Computed values

compound & space group & case & functional & remark & ΔE$_{sub}$ [eV] \\
\hline
SnGe$_2$SeTe$_2$ & Cm & gold-for-germanium substitution (site 1 of 2), 1/8 substitution & PBE & doubtful: it includes the strain energy of another functional's geometry & 0.53 \\